With PET-OMAD-S (machine-learned potential), we obtain for intermetallic GaAl5 (C2/m) an atomic volume of 16 Å3/atom.
Calculations on Rb2HfI6 (rubidium hafnium iodide) (Fm-3m) with SevenNet-0 (machine-learned potential) yield an E_f of -1.4 eV/atom.
With MACE-MPA-0 (machine-learned potential), we obtain for ordered LiTa0.5Nb0.5O3 (R3) a bulk elastic modulus of 77 GPa.
With LDA (VWN), we obtain for a (010) slab of ordered W0.5Mo0.5 (Cmmm) (6.7 Å film) (remark: doubtful: it includes the strain energy of another functional's geometry) a surface energy γ of 3.5 J/m^2.
With MACE-MPA-0 (machine-learned potential), we obtain for FeSi-type RuSi an atomic volume of 13 Å3/atom.
Calculations on a (100) slab of beta-tin-type InSb (I-4m2) (5.8 Å film) with PBE yield a surface energy γ of 0.2 J/m^2.
Calculations on a (010) slab of monoclinic HfO2 (5.2 Å film) with PBE yield an electron affinity of 2.0 eV. In the lab, HfO2 (phase not stated) shows an electron affinity of 2.5 eV.
With LDA, we obtain for a (110) slab of β-LiAg (Pm-3m) (11.2 Å film) (remark: doubtful: it includes the strain energy of another functional's geometry) a surface energy γ of 0.8 J/m^2.
Calculations on GaB2As3 (Cmc21) with HSEsol yield a computed Eg of 1.5 eV.
With HSE06@PBE, we obtain for the (110) surface of Li2ClBr (P4/mmm) (5.3 Å film) a computed Eg of 6.5 eV.
With MACE-MPA-0 (machine-learned potential), we obtain for the neutral silicon vacancy (site 5 of 5) in CSi7 (Amm2) (32-atom cell, C-rich) an E_form of 1.3 eV.
Calculations on a (100) slab of Mg3RuC4 (magnesium ruthenium carbide) (Immm) (8.5 Å film) with r2SCAN+D3(BJ) yield a surface energy γ of 1.6 J/m^2.